We ran DFT-HSE06 on the point defect Osᵢ in Si (charge -1, spin 1/2, about D2d symmetry, nucleus: Si with 4 Si at 2.35 to 2.36 Å, 4.48 Å from the atom with the most spin, mean of 4 alike) (remark: the isotropic part lacks core polarization) and found that its ²⁹Si principal hyperfine coupling constant (smallest in magnitude) is 3.16 MHz, its intermediate-magnitude principal value of the ²⁹Si hyperfine tensor is 3.71 MHz and its largest-magnitude principal value of the ²⁹Si hyperfine tensor is 3.86 MHz.